DFT results

With r²SCAN, we obtain for Ac1 Fe2 Ge2 in I4/mmm a net magnetic moment of 0.00 μB per atom.
With r²SCAN, we obtain for Li1 O4 Rb1 W1 in Cc a net magnetic moment of 0.00 μB per atom.
With r²SCAN, we obtain for Pt2 Sc1 Zr1 in Amm2 a net magnetic moment of 0.00 μB per atom.
Calculations on Cs2PbSe2 in C2/c with GGA-PBE yield a net magnetic moment of 0.00 μB per atom.
Calculations on Eu1 Nb1 O4 in I4<sub>1</sub>/a with HSE yield a net magnetic moment of 1.00 μB per atom.
With r²SCAN, we obtain for FeRhPtCu in F-43m a net magnetic moment of 1.11 μB per atom.
With r2SCAN+rVV10, we obtain for Rb2MgSiS4 in C2 a net magnetic moment of 0.00 μB per atom.
Calculations on B1 N5 Sr2 in P-6m2 with r²SCAN yield a net magnetic moment of 0.00 μB per atom.
With r2SCAN+rVV10, we obtain for Cr3 Ni2 Si1 in I4<sub>1</sub>/a a net magnetic moment of 0.00 μB per atom.
Calculations on Ba1 Bi1 Li1 in Pnma with GGA-PBE yield a net magnetic moment of 0.00 μB per atom.
With GGA-PBE, we obtain for Pt3Cu3Al2 in Pn-3m a net magnetic moment of 0.00 μB per atom.
Calculations on Ge1 Li2 O3 in Cmc2<sub>1</sub> with GGA-PBE yield a net magnetic moment of 0.00 μB per atom.